With transition-state theory on r2SCAN+rVV10, we obtain for the reaction N-SiCl3* + N2H4 → N-SiCl2(NHNH2)* + HCl (co-reactant's ligand exchange; following N-H* + SiCl4 → N-SiCl3* + HCl; the grafted Si is bonded to one NH of the surface) on β-Si3N4(0001) with 6.0 surface NH2 and 6.0 surface NH species per square nanometre (1.50 nm² supercell) (remark: this method missed its lab check on barriers; the products lie above the transition state) a log10(k/s⁻¹) from the adsorbed state at 300 °C of 7.5 and a log10(k/s⁻¹) from the adsorbed state at 400 °C of 8.3.
Calculations on the ligand transfer O* + SOCl2 → O-SOCl* + Cl*, which hands Cl to a top Ti atom (originally bonded to 5 O) on (110) face of rutile TiO2 without adsorbates (1.15 nm² supercell) with transition-state theory on r2SCAN+rVV10 (remark: not checked against measurements; sensitive to the slab's thickness) yield a log10(k/s⁻¹) from the adsorbed state at 150 °C of 9.5, a log10(k/s⁻¹) from the adsorbed state at 250 °C of 10.0 and a log10(k/s⁻¹) from the adsorbed state at 350 °C of 10.3.
Calculations on the reaction O-H* + Si(nPr)(OMe)3 → O-Si(OMe)3* + C3H8 (first ligand exchange) on α-cristobalite SiO2(101) with 4.9 single silanols per nm² (1.63 nm² cell) with transition-state theory on r2SCAN+rVV10 (remark: this method missed its lab check on barriers; a higher saddle may lie on the way) yield a log10(k/s⁻¹) from the adsorbed state at 100 °C of -13.9, a log10(k/s⁻¹) from the adsorbed state at 200 °C of -8.4, a log10(k/s⁻¹) from the adsorbed state at 300 °C of -4.8 and a log10(k/s⁻¹) from the adsorbed state at 400 °C of -2.3.
Calculations on the reaction H* + H* → H2(g) (recombinative desorption) at two top atoms that surface each other across a trough (Ga-H and N-H) on otherwise clean GaN(10-10) (1.32 nm² cell) with transition-state theory on r2SCAN+rVV10 (remark: this method missed its lab check on barriers) yield a log k (base 10, s⁻¹), 700 °C of 6.3, a log k (base 10, s⁻¹), 900 °C of 7.4 and a log k (base 10, s⁻¹), 1100 °C of 8.3.
Calculations on the etch step (*Si)SiCl3 → *SiCl + SiCl2(g) (SiCl2 leaving; once the site has reacted with 2 Cl2) on mono-Cl-terminated Si(100)-(2×1) (one Cl bonded to each dimer atom) (1.18 nm² supercell) with transition-state theory on rev-vdW-DF2//r2SCAN+rVV10 (remark: r2SCAN+rVV10 missed its lab check on barriers; includes the strain of a crowded layer) yield a base-10 logarithm of the rate constant over the barrier, in s⁻¹, at 25 °C of 1.0, a base-10 logarithm of the rate constant over the barrier, in s⁻¹, at 250 °C of 6.2 and a base-10 logarithm of the rate constant over the barrier, in s⁻¹, at 600 °C of 8.9.
With transition-state theory on rev-vdW-DF2//r2SCAN+rVV10, we obtain for the reaction GeH2* → GeH* + H* (decomposition of an adsorbed fragment; the group's H moves to a surface Ge atom that is two bonds from its site) bridging the two atoms of one dimer (Ge and Ge) on otherwise clean Ge(001)-(2×1) surface (2.56 nm² supercell) (remark: r2SCAN+rVV10 missed its lab check on barriers) a log k (base 10, s⁻¹), 300 °C of 7.0, a log k (base 10, s⁻¹), 400 °C of 8.0 and a log k (base 10, s⁻¹), 500 °C of 8.6.
With transition-state theory on RPBE//r2SCAN+rVV10, we obtain for the reaction P (adatom) + As (top layer) → P (top layer) + As (adatom) (an adatom's exchange into the top layer) on clean (110)-oriented InAs surface (1.57 nm² supercell) (remark: not checked against measurements; a lower path may exist) a log k (base 10, s⁻¹), 400 °C of 8.1, a log k (base 10, s⁻¹), 550 °C of 8.9 and a log k (base 10, s⁻¹), 700 °C of 9.4.
Calculations on the reaction O-HfCl3* + H2O → O-HfCl2(OH)* + HCl (co-reactant's ligand exchange; following O-H* + HfCl4 → O-HfCl3* + HCl; the grafted Hf is bonded to one O and two OH of the surface) on hydroxylated hexagonal La2O3(0001) at a coverage of 10.0 OH per nm² (1.20 nm² supercell) with transition-state theory on HSE06-D3(BJ)//r2SCAN+rVV10 (remark: r2SCAN+rVV10 missed its lab check on barriers; a higher saddle may lie on the way; a lower path may exist; the barrier may be largely the molecule's release from another site) yield a log10(k/s⁻¹) from the adsorbed state at 400 °C of -0.1.
With transition-state theory on RPBE//r2SCAN+rVV10, we obtain for the reaction Ga (adatom) + Si (top layer) → Ga (top layer) + Si (adatom) (an adatom's exchange into the top layer) on clean Si(001)-2x1 (2.36 nm² supercell) (remark: not checked against measurements; a bare dimer is flat rather than buckled in some state) a log k (base 10, s⁻¹), 400 °C of 1.4, a log k (base 10, s⁻¹), 600 °C of 4.0, a log k (base 10, s⁻¹), 800 °C of 5.7 and a log k (base 10, s⁻¹), 1000 °C of 6.8.
With transition-state theory on RPBE//r2SCAN+rVV10, we obtain for the etch step (*NH)2(*O)SiF + HF(g) + NH3(g) → (*NH)(*O)SiF2 + *NH2 + NH3(g) (HF breaking the Si-N back bond, with NH3 as the proton's relay) on NH2/OH/NH-terminated a-Si2N2O (1.7, 3.4 and 3.4 groups/nm², respectively) (cleaving the 1.71 Å bond of the Si initially bound to F, O, N and N at 1.59, 1.64, 1.69 and 1.71 Å, respectively, 1.18 nm² slab cell) (remark: r2SCAN+rVV10 missed its lab check on barriers; its edge-sharing tetrahedra may be unusually reactive; one patch of a glass that a learned potential made; one site of one small amorphous model; the surface is metastable, as it has a lower form) a log10(k/s⁻¹) for barrier crossing from the adsorbed state at 25 °C of 0.3, a log10(k/s⁻¹) for barrier crossing from the adsorbed state at 250 °C of 5.0 and a log10(k/s⁻¹) for barrier crossing from the adsorbed state at 600 °C of 7.5.
With transition-state theory on RPBE//r2SCAN+rVV10, we obtain for the reaction H* + H* → H2(g) (recombinative desorption) at facing atoms of two dimer rows (Ge-H and Ge-H) on otherwise clean Si(001)-(2×1) surface (2.36 nm² supercell) (remark: r2SCAN+rVV10 missed its lab check on barriers; a bare dimer is flat rather than buckled in some state; a state with two lone dangling bonds may have a lower, spin-polarized form) a log k (base 10, s⁻¹), 400 °C of 1.4, a log k (base 10, s⁻¹), 600 °C of 4.2, a log k (base 10, s⁻¹), 800 °C of 6.0 and a log k (base 10, s⁻¹), 1000 °C of 7.2.
Calculations on the reaction C2H5* → H* + C2H4(g) (β-hydride elimination; the group's β H atom goes to the Si atom that bore the alkyl) at two neighbouring top atoms (Si-C2H5 and Si-H) on otherwise H-covered 4H-SiC(0001) (0.98 nm² supercell) with transition-state theory on HSE06-D3(BJ)//r2SCAN+rVV10 (remark: not checked against measurements) yield a log k (base 10, s⁻¹), 1100 °C of -0.3, a log k (base 10, s⁻¹), 1350 °C of 1.8 and a log k (base 10, s⁻¹), 1600 °C of 3.4.
Calculations on the etch step *RuO2 + *F → RuO2F(g) (the Ru is an adatom, and takes F from the terrace) on Ru(0001) with 1.0×10¹⁴ F/cm² on its terrace (1.01 nm² supercell) with transition-state theory on RPBE//r2SCAN+rVV10 (remark: not checked against measurements; a higher saddle may lie on the way; a structure isn't fully relaxed; its electronic state is in doubt; the products lie above the transition state) yield a base-10 logarithm of the rate constant over the barrier, in s⁻¹, at 25 °C of 6.3, a base-10 logarithm of the rate constant over the barrier, in s⁻¹, at 250 °C of 8.9 and a base-10 logarithm of the rate constant over the barrier, in s⁻¹, at 600 °C of 10.3.
With transition-state theory on RPBE//r2SCAN+rVV10, we obtain for the ligand transfer F* + AlCl(CH3)2 → CH3* + AlFCl(CH3), which hands CH3 to a top Ga atom (originally bonded to 5 F) on GaF3(01-12) at its fivefold site (2.01 nm² cell) (remark: r2SCAN+rVV10 missed its lab check on barriers; the products lie above the transition state) a log10(k/s⁻¹) from the adsorbed state at 150 °C of 1.2, a log10(k/s⁻¹) from the adsorbed state at 250 °C of 3.2 and a log10(k/s⁻¹) from the adsorbed state at 350 °C of 4.5.
With transition-state theory on rev-vdW-DF2//r2SCAN+rVV10, we obtain for the reaction Si2H6(g) → SiH3* + SiH3* (dissociative adsorption) at the two atoms of one dimer (bare Ge and bare Ge) on H-terminated Si0.75Ge0.25(001)-(2×1) apart from the reaction site, pseudomorphically strained to Si (−1.0%) (2.36 nm² supercell) (remark: r2SCAN+rVV10 missed its lab check on barriers; one random arrangement of the alloy) a log10(k/s⁻¹) from the adsorbed state at 800 °C of 9.8 and a log10(k/s⁻¹) from the adsorbed state at 1000 °C of 10.1.
With transition-state theory on ωB97M-V//r2SCAN+rVV10, we obtain for the reaction N-H* + ZrCp(NMe2)3 → N-Zr(C5H5)(NMe2)2* + HNMe2 (first ligand exchange) on AlN(10-10) surface terminated by one NH2 per top-layer Al and one H per top-layer N (0.93 nm² supercell) (remark: r2SCAN+rVV10 missed its lab check on barriers) a log10(k/s⁻¹) from the adsorbed state at 100 °C of 0.2, a log10(k/s⁻¹) from the adsorbed state at 200 °C of 2.8, a log10(k/s⁻¹) from the adsorbed state at 300 °C of 4.5 and a log10(k/s⁻¹) from the adsorbed state at 400 °C of 5.6.